Simulation summary

We ran r²SCAN+SOC on InB2P2As (space group P3m1) and found that its density of states N(E) averaged over approximately EF ± 0.4 eV is 0.126 states/eV per atom.

We ran PBEsol on Hf2GeSb (space group P63/mmc) and found that its density of states N(E) averaged over approximately EF ± 0.4 eV is 0.473 states/eV per atom.

We ran BLYP on HfCrSi (space group Pnma) and found that its density of states N(E) averaged over approximately EF ± 0.4 eV is 0.700 states/eV per atom.

We ran HSE06 on Lu at the Au position in L12-ordered Au3Cu (1 in 24) and found that its density of states N(E) averaged over approximately EF ± 0.4 eV is 0.260 states/eV per atom.

We ran vdW-DF on the Ta-W-Mo compound Ta3WMo8 (space group P1) and found that its density of states N(E) averaged over approximately EF ± 0.4 eV is 0.521 states/eV per atom.

We ran r2SCAN on Ni17Si (space group P-6m2) (far pair) and found that its density of states N(E) averaged over approximately EF ± 0.4 eV is 1.300 states/eV per atom, its spin polarization ratio near the Fermi energy is -71.56 %, its total spin magnetic moment of the cell is 20.15 μ_B and its maximum local spin moment is 0.727 μ_B.

When Sn substituting for In in LaZnIn (space group P63mc) (1 in 8) is calculated with vdW-DF2, the density of states N(E) averaged over approximately EF ± 0.4 eV is 0.462 states/eV per atom.

When the Ag-Al compound Ag2Al (space group P2/m) is calculated with OFR2, the density of states N(E) averaged over approximately EF ± 0.4 eV is 0.264 states/eV per atom.

When LaPdIn4 (space group Cmcm) is calculated with r²SCAN+rVV10, the density of states N(E) averaged over approximately EF ± 0.4 eV is 0.338 states/eV per atom.

We ran r2SCAN on the platinum palladium selenide Pt2PdSe6 (space group P-31m) and found that its density of states N(E) averaged over approximately EF ± 0.4 eV is 0.262 states/eV per atom.

We ran r2SCAN on a neutral Zr vacancy in ZrMnRh2 (space group Fm-3m) (32-atom cell) and found that its density of states N(E) averaged over approximately EF ± 0.4 eV is 0.326 states/eV per atom, its spin polarization ratio near the Fermi energy is 17.72 %, its total spin magnetic moment of the cell is 38.62 μ_B and its maximum local spin moment is 4.178 μ_B.

When a neutral Y interstitial in LaYSc6 (space group P-6m2) (24-atom cell) is calculated with r2SCAN, the density of states N(E) averaged over approximately EF ± 0.4 eV is 1.379 states/eV per atom.

When a neutral Cu vacancy defect in Mg-Sc-Pt-Cu compound MgSc4PtCu2 (space group R-3m) (32-atom cell) is calculated with r²SCAN-L, the density of states N(E) averaged over approximately EF ± 0.4 eV is 0.826 states/eV per atom.

When Ca3NiGa3 (space group P-1) is calculated with PBEsol, the density of states N(E) averaged over approximately EF ± 0.4 eV is 0.655 states/eV per atom.

We ran PBEsol on a neutral interstitial O atom in silver copper aluminum selenide Ag2CuAlSe4 (space group I-4) (32-atom cell) and found that its density of states N(E) averaged over approximately EF ± 0.4 eV is 0.593 states/eV per atom.

When Mn4As6S3 (space group R3m) is calculated with AM05 (remark: doubtful: the average over energy may be far from the value at the Fermi level itself, and can even change the other way), the density of states N(E) averaged over approximately EF ± 0.4 eV is 0.344 states/eV per atom.

When a neutral Ca-on-Ni antisite in CaNi2In2 (space group I4/mmm) (25-atom cell) is calculated with r2SCAN, the density of states N(E) averaged over approximately EF ± 0.4 eV is 0.605 states/eV per atom.

We ran BEEF-vdW on the Cu-Pd compound Cu2Pd5 (space group C2/m) and found that its density of states N(E) averaged over approximately EF ± 0.4 eV is 1.201 states/eV per atom.

When neutral antisite Al on the Au sublattice in Au-Ag-Al compound Au2AgAl (space group P4/mmm) (32-atom cell) is calculated with PBEsol, the density of states N(E) averaged over approximately EF ± 0.4 eV is 0.285 states/eV per atom.

When a neutral Al vacancy defect in Ba-Ga-Al compound BaGaAl (space group P3m1) (54-atom cell) is calculated with HSE06, the density of states N(E) averaged over approximately EF ± 0.4 eV is 0.482 states/eV per atom.

We ran PBEsol on Zn at the Al position in Ta-Ir-Al compound TaIrAl2 (space group P4/mmm) (1 in 16) and found that its density of states N(E) averaged over approximately EF ± 0.4 eV is 0.254 states/eV per atom.

When W at the Hf position in hafnium titanium vanadium nitride HfTi2V2N5 (space group I4/mmm) (1 in 5) is calculated with optPBE-vdW (remark: doubtful: the cells may differ in a second way, such as a distortion that only some of them made, so their differences needn't come from the stated change), the density of states N(E) averaged over approximately EF ± 0.4 eV is 0.519 states/eV per atom.

We ran r²SCAN+D3(BJ) on the platinum indium fluoride PtInF6 (space group C2/m) (remark: doubtful: a missing or small moment may come from starting with too little spin, or none) and found that its density of states N(E) averaged over approximately EF ± 0.4 eV is 0.342 states/eV per atom.

When Si at the Ge position in plutonium germanide PuGe3 (space group Pm-3m) (4.17% Si) is calculated with HISS (remark: not the ground state; doubtful: the cells may be in different spin or electronic states, so their differences needn't come from the stated change), the density of states N(E) averaged over approximately EF ± 0.4 eV is 0.408 states/eV per atom, the spin polarization ratio near the Fermi energy is 0.32 %, the total spin magnetic moment of the cell is 38.53 μ_B and the maximum local spin moment is 4.701 μ_B.